With MACE-MPA-0 (machine-learned potential), we obtain for orthorhombic SnCaBaAsP (space group Cmc2<sub>1</sub>) a volume per atom of 29.8 Å³/atom.

With HSE06+D3(BJ), we obtain for neutral S<sub>Ti</sub> (next to 6 S) in trigonal Pt<sub>3</sub>Ti<sub>2</sub>S<sub>5</sub>Se<sub>5</sub> (space group P3m1) (45-atom cell, from the pure elements) (remark: doubtful: it includes the strain energy of another functional's geometry) a formation energy E<sub>f</sub> of 5.47 eV.